Q: What does AM05 give for neutral Al on the Cu site (Al$_{\mathrm{Cu}}$) in Cu$_2$Al$_3$ (space group P$\bar{3}$m1, no. 164) (simulation box of 30 atoms)?
A: The density of states within about 0.4 eV of the Fermi energy is 0.320 states/eV per atom.

Q: What does Stillinger-Weber (force field) give for Hg$_2$Cd$_2$Se$_2$TeS (space group Cmm2, no. 35)?
A: The ΔH$_{mix}$ relative to HgCdSeTe (Pmm2) and HgCdSeS (Pmm2) is 8.331 meV per atom.